compound & symmetry & case & method & remark & result \\
\hline
NbCu2Zn3 & P4/mmm & - & r²SCAN+SOC & - & density of states within about 0.2 eV of the Fermi level 0.364 states/eV per atom \\
Hf$_{2}$Mn$_{3}$Ga (10$\bar{1}$0) & P6$_{3}$/mmc, #194 & thickness t = 8.5 Å & HSEsol & - & density of states within about 0.2 eV of the Fermi level 0.465 states/eV per atom; spin polarisation near the Fermi level -15.73 %; largest spin moment on one atom 4.309 μB \\
Zr5C4N & Immm & (001) surface, 16.4 Å film & DFT (PBEsol) & - & density of states within about 0.2 eV of the Fermi level 0.333 states/eV per atom \\
CaScTaIr$_{2}$ & - & film with its surfaces parallel to the (100) planes, ca. 9 Å thick, outermost iridium exchanged for ruthenium & DFT (PBEsol) & - & density of states within about 0.2 eV of the Fermi level 0.816 states/eV per atom \\
MgTiNi & P4/nmm & (100) surface, 6.0 Å film & DFT (PBEsol) & - & density of states within about 0.2 eV of the Fermi level 0.761 states/eV per atom \\
LaNi$_{3}$Zn$_{2}$ & - & film with its surfaces parallel to the (110) planes, thickness ≈ 12 Å, indices referred to the ordered cell & hybrid DFT (HSE06) & - & density of states within about 0.2 eV of the Fermi level 0.440 states/eV per atom \\
HfZrMoIr & F-43m & (110) surface, 9.2 Å film & r²SCAN+SOC & - & density of states within about 0.2 eV of the Fermi level 0.965 states/eV per atom \\
B2 LuCd (110) & - & thickness t = 15.3 Å & WC & - & density of states within about 0.2 eV of the Fermi level 0.990 states/eV per atom \\
Sc$_{3}$Se & - & film with its surfaces parallel to the (001) planes, ca. 8 Å thick, outermost scandium exchanged for aluminum & DFT (r2SCAN) & - & density of states within about 0.2 eV of the Fermi level 0.666 states/eV per atom \\
Ag$_{8}$Sn$_{3}$ (100) & C2/m, #12 & thickness t = 4.5 Å & hybrid DFT (HSE06) & - & density of states within about 0.2 eV of the Fermi level 0.348 states/eV per atom \\
Ti$_{2}$Mo$_{5}$ (0001) & R$\bar{3}$m, #166 & thickness t = 19.1 Å & DFT (r2SCAN) & - & density of states within about 0.2 eV of the Fermi level 0.851 states/eV per atom \\
LuSn2 & Cmcm & (001) surface, 8.5 Å film & hybrid DFT (HSE06) & - & density of states within about 0.2 eV of the Fermi level 0.455 states/eV per atom \\
TiPtAuCu (100) & I$\bar{4}$m2, #119 & thickness t = 9.7 Å & hybrid DFT (HSE06) & - & density of states within about 0.2 eV of the Fermi level 0.463 states/eV per atom \\
TaFePt2 & I4/mmm & (100) surface, 7.7 Å film & hybrid DFT (HSE06) & - & density of states within about 0.2 eV of the Fermi level 0.491 states/eV per atom; spin polarisation near the Fermi level -22.68 %; largest spin moment on one atom 3.557 μB \\
ScTa2Ga4 & - & (101) film, about 13 Å thick (on the ordered crystal's own axes), with In for the outermost Ga & DFT (r2SCAN) & - & density of states within about 0.2 eV of the Fermi level 0.583 states/eV per atom \\
LiUN$_{2}$ (001) & I4$_{1}$/amd, #141 & thickness t = 11.0 Å & DFT (LDA) & - & density of states within about 0.2 eV of the Fermi level 1.193 states/eV per atom; spin polarisation near the Fermi level 90.93 %; largest spin moment on one atom 0.860 μB \\
ordered Ta$_{0.2}$Nb$_{0.8}$ (001) & I4/m, #87 & thickness t = 9.8 Å & hybrid DFT (HSE06) & - & density of states within about 0.2 eV of the Fermi level 0.676 states/eV per atom \\
ordered Sb$_{2}$Se$_{1.5}$Te$_{1.5}$ (100) & Immm, #71 & thickness t = 8.5 Å & DFT (r2SCAN) & doubtful & density of states within about 0.2 eV of the Fermi level 0.347 states/eV per atom \\
Mg$_{4}$SnSb & P4/mmm, #123 & - & hybrid DFT (HSE06) & - & density of states within about 0.2 eV of the Fermi level 0.389 states/eV per atom \\
Co2AgCu & R3m & (11-20) surface, 6.5 Å film & hybrid DFT (HSE06) & - & density of states within about 0.2 eV of the Fermi level 0.200 states/eV per atom; spin polarisation near the Fermi level 5.34 %; largest spin moment on one atom 2.163 μB \\
Ti$_{5}$WZn$_{2}$ (100) & I4/mmm, #139 & thickness t = 4.5 Å & DFT (PBEsol) & - & density of states within about 0.2 eV of the Fermi level 1.411 states/eV per atom \\
hexagonal Cu4ScLa (10-10) & P6/mmm & thickness t = 14.6 Å & rev-vdW-DF2 & - & density of states within about 0.2 eV of the Fermi level 0.683 states/eV per atom \\
Co$_{2}$Cu$_{5}$ (11$\bar{2}$0) & R$\bar{3}$m, #166 & thickness t = 3.7 Å & DFT (LDA) & doubtful & density of states within about 0.2 eV of the Fermi level 0.626 states/eV per atom; spin polarisation near the Fermi level -50.79 % \\
VMoFe$_{2}$ (110) & P4/mmm, #123 & thickness t = 3.9 Å & BLYP+SOC & doubtful & density of states within about 0.2 eV of the Fermi level 1.118 states/eV per atom; largest spin moment on one atom 1.064 μB; largest orbital moment on one atom, in size 0.034 μB \\
CsVSe$_{2}$ (100) & C2/c, #15 & thickness t = 10.5 Å & r²SCAN+D3(BJ)-ATM & - & density of states within about 0.2 eV of the Fermi level 0.469 states/eV per atom; spin polarisation near the Fermi level 99.96 %; largest spin moment on one atom 2.038 μB \\
Ti$_{2}$PdSi$_{2}$ (100) & P4/mbm, #127 & thickness t = 9.3 Å & hybrid DFT (HSE06) & - & density of states within about 0.2 eV of the Fermi level 0.527 states/eV per atom \\
VSn$_{2}$ (0001) & P6$_{4}$22, #181 & thickness t = 7.3 Å & HSEsol & - & density of states within about 0.2 eV of the Fermi level 0.394 states/eV per atom; spin polarisation near the Fermi level -39.33 %; largest spin moment on one atom 2.728 μB \\
TiMnSb & P4/nmm, #129 & - & DFT (PBEsol) & - & density of states within about 0.2 eV of the Fermi level 0.582 states/eV per atom \\
Y$_{2}$Zr$_{2}$N$_{3}$ (001) & C2/m, #12 & thickness t = 5.5 Å & hybrid DFT (HSE06) & - & density of states within about 0.2 eV of the Fermi level 0.674 states/eV per atom \\
W$_{8}$Ru & I4/mmm, #139 & - & DFT (LDA) & - & density of states within about 0.2 eV of the Fermi level 0.824 states/eV per atom \\
TiHfCN (110) & P4/mmm, #123 & thickness t = 8.8 Å & DFT (r2SCAN) & - & density of states within about 0.2 eV of the Fermi level 0.217 states/eV per atom \\
Au4Cu5Zn & C2/m & (010) surface, 7.7 Å film & DFT (PBEsol) & - & density of states within about 0.2 eV of the Fermi level 0.330 states/eV per atom \\